With r2SCAN, we obtain for the (101) surface of DyCoGa5 (space group P4/mmm) (ending in half a plane of Dy over Ga) an outward displacement of the outermost Dy atoms relative to the slab centre of -0.07 Å.
With r2SCAN with HSE06 band edges, we obtain for a carbon-on-arsenic substitution (CAs) in cubic ordered GaAs0.875P0.125 (space group F-43m, no. 216) (Wyckoff 4a (0, 0, 0), at the chemical potential limit that most favors the defect) an E_form at the VBM (q = 0) of 2.14 eV and an E_form at the VBM (q = -1) of 2.17 eV.
Calculations on the (010) facet of orthorhombic Cu2MnS4Si (space group Pmn21, no. 31) (terminated by 2 S, with 2 Cu beneath) with r2SCAN yield an average surface stress (fxx + fyy)/2 (positive in tension) of 0.2 N/m.
Calculations on the (011) surface of LaYNiPd (space group Amm2) (ending in Y over Pd) with r2SCAN yield a work function Φ of 2.58 eV.